- Ti4AlSi7 in I-4m2: DFT (r2SCAN) spin polarization of the current (negative for minority spin) 0.0 %, ħω_p (minimum over directions) 1.69 eV, ωp (maximum over directions) 2.84 eV, resistivity × mean free path (ρλ) 29.3 10⁻¹⁶ Ω m², resistivity–mean free path product along the most favorable axis 23.4 10⁻¹⁶ Ω m², resistivity scaling figure of merit ρ0 × λ (worst axis) 59.1 10⁻¹⁶ Ω m²
- YRhGe2 in Immm: DFT (r2SCAN) spin polarization of the current (negative for minority spin) 0.0 %, ħω_p (minimum over directions) 1.88 eV, ωp (maximum over directions) 4.79 eV, resistivity × mean free path (ρλ) 27.2 10⁻¹⁶ Ω m², resistivity–mean free path product along the most favorable axis 12.7 10⁻¹⁶ Ω m², resistivity scaling figure of merit ρ0 × λ (worst axis) 70.5 10⁻¹⁶ Ω m²
- Sc3ZrC3 in Amm2: r2SCAN+rVV10 spin polarization of the current (negative for minority spin) 24 %, rms group velocity of electrons at the Fermi energy 3.48 10⁵ m/s, ħω_p (minimum over directions) 1.36 eV, resistivity × mean free path (ρλ) 44.0 10⁻¹⁶ Ω m², resistivity–mean free path product along the most favorable axis 35.2 10⁻¹⁶ Ω m², resistivity scaling figure of merit ρ0 × λ (worst axis) 70.9 10⁻¹⁶ Ω m²
- Th₄Si₃Te₂ in #164: DFT (r2SCAN) spin polarization of the current (negative for minority spin) 0.0 %, ωp (maximum over directions) 4.18 eV, resistivity × mean free path (ρλ) 25.4 10⁻¹⁶ Ω m², resistivity–mean free path product along the most favorable axis 17.3 10⁻¹⁶ Ω m², rms group velocity of electrons at the Fermi energy 5.58 10⁵ m/s
- Nb4AsPTe4 in P-3m1: r2SCAN+rVV10 spin polarization of the current (negative for minority spin) 0.0 %, rms group velocity of electrons at the Fermi energy 4.39 10⁵ m/s, ħω_p (minimum over directions) 0.61 eV, resistivity × mean free path (ρλ) 23.2 10⁻¹⁶ Ω m², resistivity–mean free path product along the most favorable axis 15.8 10⁻¹⁶ Ω m², resistivity scaling figure of merit ρ0 × λ (worst axis) 433.7 10⁻¹⁶ Ω m²
- LiCu₂Si in #225: DFT (r2SCAN) spin polarization of the current (negative for minority spin) 0.0 %, ħω_p (minimum over directions) 7.78 eV, ωp (maximum over directions) 7.78 eV, resistivity × mean free path (ρλ) 9.1 10⁻¹⁶ Ω m², resistivity–mean free path product along the most favorable axis 9.1 10⁻¹⁶ Ω m², resistivity scaling figure of merit ρ0 × λ (worst axis) 9.1 10⁻¹⁶ Ω m²
- CaPd₂As₂ in #139: DFT (r2SCAN) spin polarization of the current (negative for minority spin) 0.0 %, ħω_p (minimum over directions) 4.42 eV, ωp (maximum over directions) 5.93 eV, resistivity × mean free path (ρλ) 14.4 10⁻¹⁶ Ω m², resistivity–mean free path product along the most favorable axis 10.6 10⁻¹⁶ Ω m², resistivity scaling figure of merit ρ0 × λ (worst axis) 17.4 10⁻¹⁶ Ω m²
- Sr₃Si₃H₂ in #63: DFT-PBEsol spin polarization of the current (negative for minority spin) 0.0 %, ratio of the second-smallest to the smallest plasma frequency 1.9
- UTc₂ in #166: DFT (r2SCAN) spin polarization of the current (negative for minority spin) -21 %, ħω_p (minimum over directions) 3.33 eV, ωp (maximum over directions) 4.03 eV, resistivity × mean free path (ρλ) 10.8 10⁻¹⁶ Ω m², resistivity–mean free path product along the most favorable axis 9.2 10⁻¹⁶ Ω m², resistivity scaling figure of merit ρ0 × λ (worst axis) 11.8 10⁻¹⁶ Ω m²
- LiZr5Te4 in I-4: r2SCAN+rVV10 spin polarization of the current (negative for minority spin) 0.0 %, rms group velocity of electrons at the Fermi energy 3.68 10⁵ m/s, ħω_p (minimum over directions) 2.06 eV, resistivity × mean free path (ρλ) 35.6 10⁻¹⁶ Ω m², resistivity–mean free path product along the most favorable axis 25.6 10⁻¹⁶ Ω m², resistivity scaling figure of merit ρ0 × λ (worst axis) 44.3 10⁻¹⁶ Ω m²
- Nb₂NS₂ in #164: DFT (r2SCAN) spin polarization of the current (negative for minority spin) 0.0 %, ħω_p (minimum over directions) 0.91 eV, ωp (maximum over directions) 4.75 eV, resistivity × mean free path (ρλ) 18.0 10⁻¹⁶ Ω m², resistivity–mean free path product along the most favorable axis 12.3 10⁻¹⁶ Ω m², resistivity scaling figure of merit ρ0 × λ (worst axis) 228.8 10⁻¹⁶ Ω m²
- LiCa2PtN2 in Pmmm: r2SCAN+rVV10 spin polarization of the current (negative for minority spin) 0.0 %, rms group velocity of electrons at the Fermi energy 8.62 10⁵ m/s, ħω_p (minimum over directions) 0.44 eV, resistivity × mean free path (ρλ) 24.7 10⁻¹⁶ Ω m², resistivity–mean free path product along the most favorable axis 8.5 10⁻¹⁶ Ω m², maximum Drude plasma frequency 7.06 eV
- Y3RhSi3 in C2/m: r2SCAN+rVV10 spin polarization of the current (negative for minority spin) 0.0 %, rms group velocity of electrons at the Fermi energy 2.72 10⁵ m/s, ħω_p (minimum over directions) 1.91 eV, resistivity × mean free path (ρλ) 28.6 10⁻¹⁶ Ω m², resistivity–mean free path product along the most favorable axis 21.9 10⁻¹⁶ Ω m², resistivity scaling figure of merit ρ0 × λ (worst axis) 38.1 10⁻¹⁶ Ω m²
- WMnP₂ in #194: DFT (r2SCAN) spin polarization of the current (negative for minority spin) 0.0 %, ħω_p (minimum over directions) 2.82 eV, ωp (maximum over directions) 3.09 eV, resistivity × mean free path (ρλ) 19.5 10⁻¹⁶ Ω m², resistivity–mean free path product along the most favorable axis 17.3 10⁻¹⁶ Ω m², resistivity scaling figure of merit ρ0 × λ (worst axis) 26.2 10⁻¹⁶ Ω m²
- In13N3 in P3m1: r2SCAN+rVV10 spin polarization of the current (negative for minority spin) 0.0 %, rms group velocity of electrons at the Fermi energy 10.34 10⁵ m/s, ħω_p (minimum over directions) 1.88 eV, resistivity × mean free path (ρλ) 18.1 10⁻¹⁶ Ω m², resistivity–mean free path product along the most favorable axis 12.7 10⁻¹⁶ Ω m², resistivity scaling figure of merit ρ0 × λ (worst axis) 119.4 10⁻¹⁶ Ω m²
- Zr₃Tl₄ in #127: DFT (r2SCAN) spin polarization of the current (negative for minority spin) 0.0 %, ħω_p (minimum over directions) 2.10 eV, ωp (maximum over directions) 2.73 eV, resistivity × mean free path (ρλ) 28.5 10⁻¹⁶ Ω m², resistivity–mean free path product along the most favorable axis 23.2 10⁻¹⁶ Ω m², resistivity scaling figure of merit ρ0 × λ (worst axis) 32.3 10⁻¹⁶ Ω m²
- ZrRuSb in #216: DFT (r2SCAN) spin polarization of the current (negative for minority spin) 0.0 %, ħω_p (minimum over directions) 4.12 eV, ωp (maximum over directions) 4.12 eV, resistivity × mean free path (ρλ) 9.9 10⁻¹⁶ Ω m², resistivity–mean free path product along the most favorable axis 9.9 10⁻¹⁶ Ω m², resistivity scaling figure of merit ρ0 × λ (worst axis) 9.9 10⁻¹⁶ Ω m²
- Ca₂La₃Ge₃ in #193: DFT (r2SCAN) spin polarization of the current (negative for minority spin) 36 %, ħω_p (minimum over directions) 1.16 eV, ωp (maximum over directions) 1.35 eV, resistivity × mean free path (ρλ) 120.5 10⁻¹⁶ Ω m², resistivity–mean free path product along the most favorable axis 117.9 10⁻¹⁶ Ω m², resistivity scaling figure of merit ρ0 × λ (worst axis) 121.8 10⁻¹⁶ Ω m²
- CsPt3Pb3 in R-3m: DFT (r2SCAN) spin polarization of the current (negative for minority spin) 0.0 %, ħω_p (minimum over directions) 3.09 eV, ωp (maximum over directions) 4.70 eV, resistivity × mean free path (ρλ) 17.5 10⁻¹⁶ Ω m², resistivity–mean free path product along the most favorable axis 11.2 10⁻¹⁶ Ω m², resistivity scaling figure of merit ρ0 × λ (worst axis) 24.4 10⁻¹⁶ Ω m²
- CaIr₂Si₂ in #139: DFT (r2SCAN) spin polarization of the current (negative for minority spin) 0.0 %
- BiTa2TeSe3 in R3m: r2SCAN+rVV10 spin polarization of the current (negative for minority spin) 0.0 %, rms group velocity of electrons at the Fermi energy 4.36 10⁵ m/s, ħω_p (minimum over directions) 2.04 eV, resistivity × mean free path (ρλ) 26.1 10⁻¹⁶ Ω m², resistivity–mean free path product along the most favorable axis 20.1 10⁻¹⁶ Ω m², resistivity scaling figure of merit ρ0 × λ (worst axis) 64.4 10⁻¹⁶ Ω m²
- ZrTiTe4 in P2/m: r2SCAN+D4 spin polarization of the current (negative for minority spin) 0.0 %, rms group velocity of electrons at the Fermi energy 3.64 10⁵ m/s, ħω_p (minimum over directions) 1.30 eV, ωp (maximum over directions) 2.32 eV, resistivity × mean free path (ρλ) 50.3 10⁻¹⁶ Ω m², resistivity–mean free path product along the most favorable axis 36.7 10⁻¹⁶ Ω m²
- Ba₃SnN in #194: DFT (r2SCAN) spin polarization of the current (negative for minority spin) -59 %, ħω_p (minimum over directions) 1.76 eV, ωp (maximum over directions) 2.20 eV, resistivity × mean free path (ρλ) 36.5 10⁻¹⁶ Ω m², resistivity–mean free path product along the most favorable axis 32.3 10⁻¹⁶ Ω m², resistivity scaling figure of merit ρ0 × λ (worst axis) 49.1 10⁻¹⁶ Ω m²
- Ni₂PdBe₂ in #139: DFT (r2SCAN) spin polarization of the current (negative for minority spin) 0.0 %, ħω_p (minimum over directions) 5.15 eV, ωp (maximum over directions) 5.97 eV, resistivity × mean free path (ρλ) 8.4 10⁻¹⁶ Ω m², resistivity–mean free path product along the most favorable axis 8.0 10⁻¹⁶ Ω m², resistivity scaling figure of merit ρ0 × λ (worst axis) 9.3 10⁻¹⁶ Ω m²
- Sc₂RuIn in #225: DFT (r2SCAN) spin polarization of the current (negative for minority spin) 0.0 %, ħω_p (minimum over directions) 4.50 eV, ωp (maximum over directions) 4.50 eV, resistivity × mean free path (ρλ) 12.9 10⁻¹⁶ Ω m², resistivity–mean free path product along the most favorable axis 12.9 10⁻¹⁶ Ω m², resistivity scaling figure of merit ρ0 × λ (worst axis) 12.9 10⁻¹⁶ Ω m²
- YCuIn in #189: DFT (r2SCAN) spin polarization of the current (negative for minority spin) 0.0 %
- PrPdIn in #189: r2SCAN+rVV10 spin polarization of the current (negative for minority spin) 0.0 %, rms group velocity of electrons at the Fermi energy 3.31 10⁵ m/s, ħω_p (minimum over directions) 2.99 eV, resistivity × mean free path (ρλ) 16.7 10⁻¹⁶ Ω m², resistivity–mean free path product along the most favorable axis 10.5 10⁻¹⁶ Ω m², resistivity scaling figure of merit ρ0 × λ (worst axis) 23.8 10⁻¹⁶ Ω m²
- WFeP in #62: DFT-PBE spin polarization of the current (negative for minority spin) 0.0 %
- W3NiB3 in Cmcm: DFT (r2SCAN) spin polarization of the current (negative for minority spin) 0.0 %, ħω_p (minimum over directions) 3.86 eV, ωp (maximum over directions) 4.39 eV, resistivity × mean free path (ρλ) 14.9 10⁻¹⁶ Ω m², resistivity–mean free path product along the most favorable axis 13.4 10⁻¹⁶ Ω m², resistivity scaling figure of merit ρ0 × λ (worst axis) 16.1 10⁻¹⁶ Ω m²
- ZrNiIn in #189: r2SCAN+rVV10 spin polarization of the current (negative for minority spin) 0.0 %, rms group velocity of electrons at the Fermi energy 3.76 10⁵ m/s, ħω_p (minimum over directions) 0.70 eV, resistivity × mean free path (ρλ) 28.0 10⁻¹⁶ Ω m², resistivity–mean free path product along the most favorable axis 9.8 10⁻¹⁶ Ω m², resistivity scaling figure of merit ρ0 × λ (worst axis) 365.8 10⁻¹⁶ Ω m²
- Na₄AgPbBi₂ in #6: r2SCAN+rVV10 spin polarization of the current (negative for minority spin) 0.0 %, rms group velocity of electrons at the Fermi energy 5.01 10⁵ m/s, ħω_p (minimum over directions) 0.79 eV, resistivity × mean free path (ρλ) 70.6 10⁻¹⁶ Ω m², resistivity–mean free path product along the most favorable axis 32.3 10⁻¹⁶ Ω m², resistivity scaling figure of merit ρ0 × λ (worst axis) 239.3 10⁻¹⁶ Ω m²
- RhGa₃ in #136: r2SCAN+D4 spin polarization of the current (negative for minority spin) 0.0 %, rms group velocity of electrons at the Fermi energy 3.83 10⁵ m/s, ħω_p (minimum over directions) 1.46 eV, maximum Drude plasma frequency 2.24 eV, resistivity × mean free path (ρλ) 63.7 10⁻¹⁶ Ω m², resistivity–mean free path product along the most favorable axis 41.2 10⁻¹⁶ Ω m²